Calculated properties

Formula  Space group  Theory  Density of states N(E) averaged over approximately E_F ± 0.4 eV [states/eV per atom]
SrMg₅In₂  Immm, No. 71  r2SCAN meta-GGA  0.356